## BiCsSeTe (space group R3m, No. 160)
PBEsol results
me*: 0.15 m_e

## Hg2Zn2Se3Te (space group Pm)
r2SCAN results
remark: doubtful: the gap is so narrow that the bands may be inverted
me*: 0.03 m_e

## Sc2In2Y3N7 (space group R3m)
HSE06 results
me*: 0.44 m_e

## In4NP2As (space group P-4m2, No. 115)
MGGAC results
me*: 0.06 m_e

## half-Heusler BiNiY (space group F-43m, No. 216), P = 8 GPa
LDA results
remark: doubtful: the gap is so narrow that the bands may be inverted
me*: 0.66 m_e

## Sr3Ti2GeO9 (space group P-3m1)
r2SCAN results
me*: 1.01 m_e

## AgCuB2S4 (space group I-4, No. 82)
r2SCAN results
me*: 0.52 m_e

## CsK2OCl (space group P4/mbm)
LDA results
me*: 0.36 m_e